Cr3 Fe1 Ta2 (R-3m) | LDA | total magnetic moment per atom: 0.2 μ_B/atom
Au2 Cu8 Si1, (100) thin film, slab thickness of about 13 Å, indexed in the ordered cell, Au atoms nearest the surface replaced with Pt | GAM | calculated E_g: 0.0 eV
Cu1 Ge1 Ti1(100) surface (I4/mmm), film 10.8 angstroms in thickness | HSE12 | mean density of states in a window of roughly ±0.2 eV centred on E_F: 0.350 states/eV per atom
As1 P2 Ta3(11-20) surface (P-6m2), film 9.9 angstroms in thickness | PBEsol | vacuum work function: 4.3 eV
K1 Li2 Sb1, (010) thin film, slab thickness of about 14 Å, indexed in the ordered cell, Li atoms nearest the surface replaced with Na | HSE06 | calculated lowest direct bandgap: 0.891 eV
LaYInGa (P4mm) | r2SCAN | average volume per atom: 27 A^3/atom
Sr2Ag (I4/mcm), (101) surface, 13.2 Å film | v2-sregTM | calculated E_g: 0.0 eV
Be1 Cd1 Te3 Zn1(11-20) surface (P3m1), film 4.3 angstroms in thickness | r2SCAN | calculated E_g: 2.9 eV
Ga3 Mn2 Ti1, (100) thin film, approximately 8 Å in thickness, {110}-oriented in the parent tetragonal frame, aluminum in place of the outermost gallium | r2SCAN (remark: doubtful) | vacuum work function: 4.4 eV
Be1 C1 N2(110) surface (I-42d), film 5.4 angstroms in thickness | HSE06 | electron affinity χ: 1.2 eV
ferroelectric LiTaO3 (R3c), Sc substituting for Li, 1 in 8 | r2SCAN | substitutional energy: 0.1 eV
Mg2CdZn2S5 (I-4m2) | r2SCAN | average volume per atom: 22 A^3/atom
Sb2 Sn1 Ti6(10-10) surface (P-62m), film 12.4 angstroms in thickness | r2SCAN | surface formation energy: 1.6 J m⁻²
Nb1 Pt1 Ta4 (Amm2) | r2SCAN | mass density: 16.09 g/cc | nearest-neighbor distance averaged over all atoms: 2.793 Å | a: 3.344 Å | b-axis lattice constant: 4.615 Å | cell parameter along the c axis: 13.53 Å | mean bond length at the Nb site for 8-fold coordination: 2.825 Å
Au1 Br3 Cl1 Na5 (Cm) | PET-MAD-S 1.6 (machine-learned potential) | v_t (polycrystal): 1.802 km s⁻¹ | Debye temperature derived from elastic moduli: 202.8 K
Na2CuF4 (P21/c), (010) surface, 9.2 Å film | PBEsol | total magnetic moment per atom: 0.1 μ_B/atom
Ru3Ir (P3m1) | LDA (remark: doubtful: the k-mesh, or the interpolation on it, may be too coarse) | mean density of states in a window of roughly ±0.4 eV centred on E_F: 0.832 states/eV per atom
Hf2 S5 Se1 Ti1, Sb substituting for Hf (next to 6 S) in a sheet, 25% Sb doping | PBEsol | vacuum work function: 5.9 eV
VTc (Pm-3m) | v2-sregTM | mean density of states in a window of roughly ±0.2 eV centred on E_F: 0.373 states/eV per atom | average electron speed at the Fermi level: 5.984 10⁵ m/s
Bi2 O10 Se3 (C2/c), Al substituting for Se (3-fold site), substituted fraction x = 1/6 | PBEsol | net spin magnetic moment per cell: 1 μ_B | largest atomic spin magnetic moment: 0.231 μ_B
Mg8 Pt6 Sc1 (R-3), neutral Pt monovacancy, 30-atom host supercell | r2SCAN | mean density of states in a window of roughly ±0.4 eV centred on E_F: 0.377 states/eV per atom
Au1 Ba1 Bi1 Se3(010) surface (P2_1/m), film 8.5 angstroms in thickness | PBEsol (remark: doubtful: the cells may differ in a second way, such as a distortion that only some of them made, so their differences needn't come from the stated change) | calculated E_g: 1.3 eV
ordered Hg0.375Zn0.625Te (Cm), neutral Zn monovacancy (site 1 of 4), 32-atom host supercell | optPBE-vdW | calculated width of the largest electronic gap close to E_F: 0.373 eV | calculated E_gap (HOMO-LUMO): 0.000 eV
Bi1 Ge1 Sb1 Te4 (P2), neutral Sb-on-Bi antisite (site 1 of 2), 28-atom host supercell | r2SCAN | mean radial displacement of the defect's first coordination shell (positive outward): -0.045 Å | maximum change in position of a host atom: 0.085 Å
Cr1 Mo2 N4 V1(11-20) surface (P-6m2), film 5.5 angstroms in thickness | PBEsol | surface formation energy: 2.9 J m⁻²
Au3Ag2In (P-6m2), (11-20) surface, 4.4 Å film | PBEsol (remark: doubtful) | mean density of states in a window of roughly ±0.2 eV centred on E_F: 0.392 states/eV per atom
Sr2ZnIn2 (C2/m), neutral In vacancy (next to 2 Zn), 30-atom cell, from the pure elements | BEEF-vdW (remark: doubtful: it includes the strain energy of another functional's geometry) | E_f: 1.1 eV
Br3 I1 K2 Te1 (Fmm2) | HSE06 | B_0: 9 GPa
C2 Hg1 I1 K1 N2 (Cmcm), neutral I-on-Hg antisite, 28-atom host supercell | r²SCAN+rVV10 (remark: doubtful) | calculated width of the largest electronic gap close to E_F: 3.070 eV
Ge2 Ir1 Ni1 Si2 (R-3m), As substituting for Ge, substituted fraction x = 1/8 | revTPSS | mean density of states in a window of roughly ±0.4 eV centred on E_F: 0.301 states/eV per atom
Cd2 Hg1 S2 Se1 (Cmc2_1) | AM05 (remark: doubtful: it includes the strain energy of another functional's geometry) | heat of formation: -0.4 eV atom⁻¹
Al4 Co1 Cu1 (P3m1) | PBEsol+DMFT | largest persistent d-electron local moment in the paramagnet: 0.339 μ_B | maximum equal-time d-shell moment: 1.373 μ_B